Computed values

When α-Ta5Si3 in I4/mcm is calculated with DFT (r2SCAN), the interband imaginary permittivity ε″ at 3 eV is 17 and the interband imaginary permittivity ε″ at 5 eV is 11.